Zr₄Ba₂CaSrO₁₂ in I4/mmm was studied in revPBE (remark: doubtful: it includes the strain energy of another functional's geometry), where its energy of mixing from SrBaZr2O6 and CaBaZr2O6 in the P4/mmm structure equals 0.367 meV/atom.